Simulation summary

According to transition-state theory on optB88-vdW//r2SCAN+rVV10, the reaction AlMe3 → AlMe2* + Me* (AlMe3 = trimethylaluminium) on non-crystalline HfO<sub>2</sub> with 6.7 surface OH groups per square nanometer (surface cell area 1.19 nm², p = 10 Pa) (remark: r2SCAN+rVV10 missed its lab check on sticking probabilities; one patch of a glass that a learned potential made; the product can fall back, so it assumes a further step that takes 1 s; with estimated vibrations) has a log10 of the net rate per site in s⁻¹, ignoring competing reactions (150 °C) of 0.4, a log10 of the net rate per site in s⁻¹, ignoring competing reactions (250 °C) of -0.4, a log10 of the net rate per site in s⁻¹, ignoring competing reactions (350 °C) of -2.7 and a log10 of the net rate per site in s⁻¹, ignoring competing reactions (450 °C) of -4.4.

According to transition-state theory on optB88-vdW//r2SCAN+rVV10, the reaction [C5H7O2]* + Ru(chd)(CO)3 → [C5H7O2]Ru(chd)(CO)2* + CO (Ru(chd)(CO)3 = tricarbonyl(1,3-cyclohexadiene)ruthenium) at a full inhibitor layer of acetylacetone (enol) (bound by Hacac → C5H7O2* + ½ H2; 3.4 per nm²), less one molecule per cell, on pristine (100) surface of TiN (surface cell area 1.78 nm², p = 10 Pa) (remark: not checked against measurements; from a constrained structure, not a true saddle; its electronic state is in doubt; the final products' energy is unknown; with estimated vibrations) has a log10 of the net rate per site in s⁻¹, ignoring competing reactions (150 °C) of -23.2, a log10 of the net rate per site in s⁻¹, ignoring competing reactions (250 °C) of -19.2 and a log10 of the net rate per site in s⁻¹, ignoring competing reactions (350 °C) of -16.4.